Q: What does SCAN give for a neutral nickel-on-selenium antisite in hexagonal nickel selenide (in the nickel-rich limit, using a cell of 32 atoms) (remark: doubtful: it includes the strain energy of another functional's geometry)?
A: The defect formation energy is 1.13 eV.

Q: What does SevenNet-l3i5 (machine-learned potential) give for a neutral niobium vacancy in cubic ordered Ta0.5Nb0.5Co2 (F-43m) (24-site supercell, all Δμ = 0 relative to the elemental phases)?
A: The defect formation energy is 2.42 eV.

Q: What does PET-OMat-S (machine-learned potential) give for a neutral tin vacancy (site 3 of 3) in trigonal ordered Sn0.5Ge0.5 (P3m1) (in the germanium-rich limit, using a cell of 24 atoms)?
A: The defect formation energy is 1.16 eV.

Task: estimate the rSCAN result for a neutral O interstitial in C15 NaPt2 (Fd-3m) (24-atom cell, Pt-rich) (remark: doubtful: it includes the strain energy of another functional's geometry).
Answer: defect formation energy 0.42 eV

Q: What does PBEsol give for a neutral indium-on-arsenic antisite in tetragonal In2BP2As (I-4m2) (30-site supercell, all Δμ = 0 relative to the elemental phases)?
A: The defect formation energy is 1.40 eV.

Task: estimate the rVV10 result for a neutral Pt vacancy in half-Heusler TiPtGe (F-43m) (24-atom cell, from the pure elements).
Answer: defect formation energy 3.09 eV

Task: estimate the optB86b-vdW result for a neutral sulfur vacancy (next to 2 Bi and 4 Sb) in a sheet of BiSbSTe2 (20-site supercell, all Δμ = 0 relative to the elemental phases) (remark: doubtful: it includes the strain energy of another functional's geometry).
Answer: defect formation energy 2.00 eV

Q: What does PBE+D3(BJ) give for the neutral selenium self-interstitial in trigonal ordered WSe1.75Te0.25 (P3m1) (36-site supercell, all Δμ = 0 relative to the elemental phases)?
A: The defect formation energy is 2.23 eV.